Computed values

We ran GGA-PBEsol on a neutral Mg monovacancy (site 1 of 2) in Mg$_{5}$Pd$_{4}$In$_{4}$ (space group P$\bar{1}$) (26-atom cell, μ$_{i}$ = μ$_{i}$(pure element)) and found that its E$_{f}$ is 1.55 eV.
When Ti replacing Sn in A15 V$_{3}$Sn (space group Pm$\bar{3}$n) (1 of 8 replaced) is calculated with r²SCAN, the DOS within ~0.4 eV of E$_{F}$ is 1.197 states/eV per atom.
When neutral interstitial C in Hf$_{4}$Al$_{3}$ (space group Cmmm) (Al-rich case, periodic cell with 28 atoms) is calculated with r²SCAN (remark: doubtful), the E$_{f}$ is 1.22 eV.
When Nb4SnAuC2 (space group C2/m) is calculated with r2SCAN+D3(BJ)+SOC (remark: doubtful: it includes the strain energy of another functional's geometry), the formation enthalpy is -0.57 eV per atom.
We ran GGA-PBEsol on V substituting for Zr in SrLa2ZrO6 (space group R3) (1 in 4) and found that its total spin magnetic moment of the cell is 1 μB and its highest spin magnetic moment among all atomic sites is 0.771 μB.
We ran GGA-PBEsol on the (110) surface of Sr$_{5}$N$_{2}$S$_{2}$ (space group C2/m) (slab thickness = 13.4 Å) and found that its electron affinity is 2.43 eV.
When a neutral native As interstitial in HfAsO$_{4}$F (space group C2/m) (28-atom cell, μ$_{i}$ = μ$_{i}$(pure element)) is calculated with r²SCAN, the E$_{f}$ is 2.54 eV.
When the (100) surface of Zr$_{3}$Fe (space group Cmcm) (slab thickness = 8.1 Å) is calculated with HSEsol, the calculated VBM–CBM gap is 0.00 eV.
We ran r²SCAN on the (010) surface of Ga$_{2}$BP$_{3}$ (space group Cm) (slab thickness = 5.4 Å) and found that its calculated VBM–CBM gap is 0.00 eV.
We ran r²SCAN on Br replacing Se (next to 2 Cd and 2 Zn) in Cd$_{2}$ZnSe$_{3}$ (space group Imm2) (1 of 15 replaced) and found that its a-axis lattice constant is 4.257 angstrom, its b lattice parameter is 12.77 angstrom, its cell parameter along the c axis is 6.030 angstrom, its mean dopant–neighbour distance over the 4 closest atoms is 2.852 angstrom and its relative change in volume per atom is 2.534 %.
We ran LDA on a 2D sheet of InGaSeTe (space group P3m1) (1 monolayer) (remark: doubtful: it includes the strain energy of another functional's geometry) and found that its formation enthalpy is -0.29 eV per atom.
We ran GGA-PBEsol on Al replacing Ti in L12 TiRh$_{3}$ (1 of 8 replaced) and found that its substitutional energy is 0.67 eV.
We ran HSE06 on CsSrSb (space group P4/nmm) and found that its atomic volume is 48.4 Å^3/atom.
When a 2D sheet of PbGe$_{2}$Br$_{6}$ (space group C2/m) (N = 3 layers) is calculated with rVV10, the VBM depth below vacuum is 6.73 eV.
When the (11$\bar{2}$0) surface of LiVSe$_{2}$ (space group R3m) (slab thickness = 16.8 Å) is calculated with HSE06, the electron affinity is 4.15 eV.
When Cd replacing In (site 1 of 5) in In$_{5}$Ga$_{2}$P$_{2}$As$_{5}$ (space group Cm) (1 of 20 replaced) is calculated with r2SCAN+rVV10, the calculated max. energy gap near E$_{F}$ is 0.285 eV and the calculated electronic gap between occupied and empty levels is 0.000 eV.